{"compound": "POF3 on the (100) surface of rhodium", "method": "rev-vdW-DF2", "ΔE_ZPE upon adsorption [eV]": -0.03, "net atoms-in-molecules (AIM) charge of the adsorbate [e]": -0.74, "Δφ on adsorption at 1.16 nm² per adsorbate [eV]": 0.65, "largest harmonic frequency of the adsorbed species [cm-1]": 776}